formula; space group; system; theory; remark; result; experimental value
Mn2TaB4; Immm; -; HSE06; -; "near-Fermi-level density of states (DOS, window half-width ≈ 0.4 eV) 0.196 states/eV per atom; electron spin polarization in an energy window around EF 7.06 %; largest single-site spin moment (m_max) 2.804 μB"; -
NbAlSrO5; C2/c; -; SevenNet-0 (machine-learned potential); -; bulk modulus K 107 GPa; -
ordered Ga1.5Al0.5NAs(010) surface; Cm; 5.3 Å thick film; LDA; -; theoretical min. direct gap 0.868 eV; -
VZr2N2; C2/m; -; r2SCAN+SOC; -; theoretical band gap 0.00 eV; -
ordered In0.5Al0.5P0.5Sb0.5; Pmc21; substitutional silicon on the antimony site (Si_{Sb}), 1 out of 8; LDA; doubtful: it includes the strain energy of another functional's geometry; energy of substitution 0.65 eV; -
TaNbW4Mo2; P-4m2; neutral Ta vacancy, 32-atom cell; GGA-PBEsol; -; near-Fermi-level density of states (DOS, window half-width ≈ 0.4 eV) 0.595 states/eV per atom; -
ferroelectric LiNbO3; R3c; Te substituting for Nb, 25% Te; DD-RSH-CAM; doubtful: the moment doesn't fit the electron count, so bands are partly filled on this k-mesh; "theoretical largest gap near EF 2.987 eV; theoretical gap between the highest occupied and lowest unoccupied levels 0.000 eV; net spin magnetization integrated over the cell 0.778 μB; largest single-site spin moment (m_max) 0.199 μB"; undoped LiNbO3 (R3c): optical gap = 3.68 eV (direct, stoichiometric composition)
In4Ga3As3Sb4; P1; Zn substituting for In (site 1 of 4), 1 in 8; r2SCAN+rVV10; -; energy of substitution 0.35 eV; -
BaFeSi3; I4mm; (100) surface, 6.4 Å film; HISS; -; theoretical band gap 0.00 eV; -
InAu8(100) surface; C2/m; 8.6 Å thick film; r²SCAN; -; electron work function 4.96 eV; -
Mn3Fe4; Fmm2; Co substituting for Mn (next to 2 Fe and 6 Mn), 16.7% Co; r²SCAN; doubtful; "near-Fermi-level density of states (DOS, window half-width ≈ 0.4 eV) 0.731 states/eV per atom; electron spin polarization in an energy window around EF 10.83 %; net spin magnetization integrated over the cell 26 μB; largest single-site spin moment (m_max) 2.960 μB"; -
HfIn2Se3; P21/m; -; HSE06; -; "theoretical largest gap near EF 0.616 eV; theoretical gap between the highest occupied and lowest unoccupied levels 0.616 eV"; -